[r2SCAN] amorphous InGaZnO4, O atom (bonded to 2 In and 1 Zn; 2.97 Å from the defect) at an O vacancy holding two H (charge 0; as two H on metals; the missing O was bonded to 3 In and 1 Zn; nearest metals In at 2.1 Å, In at 2.3 Å, Zn at 2.3 Å, In at 2.4 Å and Zn at 2.9 Å) (remark: such values missed their lab check; a learned potential made the glass; includes a lasting rearrangement of the glass; the sign means little, as η is near 1): C_Q (e²qQ/h) of ¹⁷O = 3.91 MHz, electric field gradient asymmetry parameter = 0.93
[r2SCAN ΔSCF on r2SCAN+rVV10 geometries] α-cristobalite SiO2(101) with 4.9 Q³ silanols/nm², C atom (in C6H15HfN2; bonded to 3 H and C; 4.1 Å above the adsorbate-free surface's top heavy atom) of the adsorbed product of the step O-Hf(NEtMe)3* → O-Hf(NEtMe)(NMeCHMe)* + HNEtMe (earlier: Hf(NEtMe)4 binds at O-H and loses NEtMe as HNEtMe), coverage 0.61 × 10¹⁴ cm⁻² (remark: not checked against measurements; the product may have lower forms): C 1s core-level shift vs. C bound to 3 H and another C in gas-phase TEMAH = -0.16 eV, initial-state part of the C 1s shift (relative to C bonded to 3 H and C in gaseous Hf(NEtMe)4) = 0.26 eV, final-state (screening) part of the C 1s shift (relative to C bonded to 3 H and C in gaseous Hf(NEtMe)4) = -0.42 eV